Simulation summary

MACE-MPA-0 (machine-learned potential) predicts that CrNi2Ag (P4/mmm) has an elastic constant C44 of 78.99 GPa, a Poisson's ratio (Hill average) of 0.309, a longitudinal speed of sound in a polycrystal of 5.058 km/s, a transverse speed of sound in a polycrystal of 2.657 km/s and an elastic Debye temperature of 376.4 K.
r²SCAN predicts that Al1 Cd1 Ga1 Se3 Te1 (No. 1) has a mean distance from Al to its 4 nearest neighbours of 2.461 Å.
PBEsol predicts that Ge1 Ir1 Ru1 Si1 (No. 99) has a calculated band gap of 0.00 eV.
DD-PBE0 predicts that Ag6AsPS8 (Pm) has a calculated band gap of 1.78 eV.
Tersoff (force field) predicts that ordered Ge0.625Si0.375 (No. 6) ((001) plane strained biaxially by +2.4%) (remark: without LO-TO splitting) has a top optical phonon of 431 cm-1.
r²SCAN gives Se2 Sn1 (No. 122) (uniaxially strained by -1.5% along [110]) a lowest optical phonon at the zone centre (negative if imaginary) of 43.08 cm⁻¹.
PBEsol predicts that SrPdPt2O6 (Cmmm) (+3% biaxial strain in the (100) plane) has a density of states within about 0.2 eV of the Fermi level of 0.293 states/eV per atom, an energy relative to the unstrained cell of 18.71 meV/atom and a mean in-plane stress, positive in tension of 7.697 GPa.
r²SCAN gives Cl1 Cs3 O4 S1 (No. 215) a calculated smallest direct gap of 4.397 eV.